crystal, space group, functional, mass density [g/cc], average nearest-neighbor distance ⟨dNN⟩ [Å], lattice parameter a [Å], lattice parameter b [Å], lattice constant c [Å], lattice parameter β (conventional cell) [degrees]
Si2GeSb4, P21/m, r2SCAN meta-GGA, 4.478, 2.638, 11.00, 4.083, 11.11, 113.7